Calculated properties

Crystal; Symmetry; System; Theory; Result
tetragonal ordered ZnSe0.2Te0.8; I-4m2, #119; -; PET-MAD-S 1.6 (machine-learned potential); "Voigt–Reuss–Hill shear modulus 24.77 GPa; E_Hill 63.61 GPa; elastic tensor component C11 87.86 GPa; elastic tensor component C12 20.77 GPa; elastic tensor component C13 38.94 GPa; elastic tensor component C33 68.89 GPa"
triclinic Hf3Zr4CN6; P1, #1; neutral vacant Zr site (Va(Zr)) (site 1 of 4), cell size N_atoms = 28; DFT-r2SCAN; "mean outward relaxation of the nearest neighbours around the defect 0.098 Å; displacement d_max of the most displaced host atom 0.134 Å"
orthorhombic ordered Ga0.5Al0.5N; Pna21, #33; (100) surface plane, 8.2 Å thick film; DFT-PBEsol; calculated minimum direct energy gap 2.195 eV
Pd6SnTe2; P-62m; P substituting for Te, 1 in 6; r²SCAN-L; near-Fermi-level density of states (DOS, window half-width ≈ 0.4 eV) 0.440 states/eV per atom